Computed values

Calculations on a V_N center in trigonal Hf2(CN2)N2 in No. 164 (Wyckoff position 2d (1/3, 2/3, 0.61)) with r²SCAN with HSE06 band edges (remark: further charges may be stable) yield an unpaired electron count at charge +3 of 0.00, an unpaired electron count at charge +2 of 1, an unpaired electron count at charge +1 of 0.00, an unpaired electron count at charge 0 of 1 and an unpaired electron count at charge -1 of 0.00.